Task: estimate the r²SCAN result for MoFe6Al (space group P4/mmm).
Answer: energy of formation 0.0 eV per atom

Task: estimate the r2SCAN+rVV10 result for ScTa2O6Br (space group Cmcm).
Answer: energy of formation -3.0 eV per atom

Q: What does r²SCAN give for Ni2FeAl (space group I4/mmm)?
A: The energy of formation is -0.3 eV per atom.

Task: estimate the r2SCAN+D4 result for B4S6Cl4 (space group P1).
Answer: energy of formation -0.7 eV per atom